Calculated properties

formula, case, theory, migration energy [eV]
fcc copper, "migration of the Ge_Cu–V_Cu pair, path: the lowest for long-range travel", RPBE, 0.69